Computed values

According to r²SCAN on HSE06 geometries, the tantalum-strontium pair (TaHf–SrHf) in o-HfO$_2$ (#29) (charge 0, spin 1/2, about C1 symmetry, nucleus: Ta with 7 O at 1.85 to 2.27 Å, part of the defect, 3.71 Å from the atom with the most spin) (remark: transition-metal guests' couplings missed their lab check; this charge is never the stable one; the electron may be partly the host's own; the isotropic part lacks core polarization; in a test radical the isotropic part was over 25% off the all-electron value) has an A$_{dip}$(¹⁸¹Ta) (A∥ = A$_{iso}$ + 2A_dip) of 0.12 MHz.